Simulation summary

[HISS+SOC] Ag₃LaSi₂ in Cmmm: calculated energy gap = 0.00 eV
[DFT-HSE06] NbSc₂Zn in P4/mmm, biaxial ε_∥ = -3.6%, (100) plane (remark: without LO-TO splitting): highest Γ-point phonon frequency = 247 cm-1
[DFT-r2SCAN] GaY₂ in I4/mmm: unit-cell parameter a = 3.462 angstrom, lattice parameter c = 13.29 angstrom, theoretical density = 5.162 g/cm3, average nearest-neighbor distance ⟨d_NN⟩ = 3.095 angstrom
[SevenNet-l3i5 (machine-learned potential)] Au₃GaIn₂O₆ in C2/m: lowest zone-centre optic mode frequency (negative when imaginary) = 51.55 cm-1
[WC] LiCaAs in P63/mmc: formation energy from the elements = -1.04 eV/atom
[DFT-HSE06] CdSnSrZn₂ in Imm2: volume per atom = 24.0 A^3/atom
[DFT (LDA)] Sb₂Zr₃ in R3̄m: volume per atom = 23.5 A^3/atom
[r2SCAN+D3(BJ)-ATM] zinc-blende ZnSe in F-43m, +3% uniaxial strain along [001]: elastic strain energy = 3.318 meV per atom, σ (uniaxial, tension positive) = 1.636 GPa
[DFT-HSE06] SrIr2B2 in Fddd: formation energy from the elements = -0.72 eV/atom
[DFT (LDA)] phosphorus (P) in R3̄m, external pressure of 4 GPa: lowest zone-centre optic mode frequency (negative when imaginary) = 90.52 cm-1
[DFT-PBEsol] Br₂ClInTl in P1: theoretical density = 5.058 g/cm3, average nearest-neighbor distance ⟨d_NN⟩ = 2.781 angstrom, unit-cell parameter a = 7.587 angstrom, unit-cell parameter b = 7.650 angstrom, lattice parameter c = 7.864 angstrom, average distance between each Cl atom and its closest neighbour = 2.551 angstrom
[SCAN] Cu₂MgZn₄ in I4/mmm: N(E) within ~0.2 eV of E_F = 0.296 states/eV per atom
[BLYP] B₂GaNSb₂ in P3m1: volume per atom = 17.6 A^3/atom
[r2SCAN+rVV10] As₈Ga₉N in P31m, biaxial ε_∥ = +2.4%, (101̄0) plane: volume per atom = 21.7 A^3/atom
[DFT-PBEsol] Mg₂O₃Zn in Cc, biaxial ε_∥ = +2.4%, (001) plane: static dielectric constant = 7.4
[rSCAN] CdNaRbS₂ in I4̄m2: calculated energy gap = 2.01 eV